UCuSn (space group P63mc) | r²SCAN | ΔH$_f$: -0.2 eV per atom
Al$_2$Er$_3$Ni$_2$Si$_2$ (space group Amm2), wavelength: 633, thickness: 10 | GGA-PBEsol | b*: 4 | metric chroma (C*): 5 | flat-surface solar absorptance: 47 % | visible light transmittance of a film 10 nm thick: 21 % | hyperbolic bandwidth: 0.00 eV | 633 nm reflectivity contrast between light polarizations: 9 points
As$_2$O$_2$Sr$_2$Zn$_3$ (space group I4/mmm) | r2SCAN+rVV10 | cell volume per atom: 17 Å^3/atom
UAl2 (space group Fd-3m) | r²SCAN | maximum magnetic moment on an individual atom: 2.43 μ_B | magnetization: 0.00 T | unsigned degree of spin polarisation at E$_F$: 0.0 % | energy advantage of parallel spin alignment over the best alternative arrangement: -185 meV per magnetic atom
AgCl$_6$Cs$_2$Cu (space group Fm$\bar{3}$m) | r2SCAN+rVV10 | magnetic moment: 0.0 μB/atom
C$_2$Cl$_9$I$_5$ (space group P1) | r2SCAN+D4 | magnetic moment: 0.0 μB/atom
BO$_4$W (space group I4$_1$/amd) | HSE | computed E$_g$ (direct): 2.49 eV
Si3PH6 (space group I213) | r²SCAN | density: 0.45 g/cm3 | E$_{compound}$ − E$_{competing}$ phases: 32 meV per atom | cohesive energy: 3.15 eV per atom
cristobalite-like boron orthophosphate, gap: G0W0 | the Bethe-Salpeter equation (on r2SCAN's bands, from G0W0's gap) | computed first bright exciton energy (based on the G0W0 gap): 10.82 eV
Ba2OS (space group R-3m) | r²SCAN | valence-band-edge weight projected onto oxygen p orbitals: 25 %
Mn$_2$O$_5$Ti (space group Cmcm) | r2SCAN+U | cell volume per atom: 11 Å^3/atom
BaO$_5$PdY$_2$ (space group P4/mbm) | r²SCAN | magnetic moment: 0.0 μB/atom